| formula | space group | case | method | shear modulus (VRH average) [GPa] | Hill Young's modulus EH [GPa] | C11 [GPa] | C12 [GPa] | C13 [GPa] | C33 [GPa] |
|---|---|---|---|---|---|---|---|---|---|
| CdZnS2 | P3m1 | on the lattice of CdZnSe2 | MACE-MPA-0 (machine-learned potential) | 18.25 | 44.05 | 48.81 | 16.92 | 7.07 | 66.24 |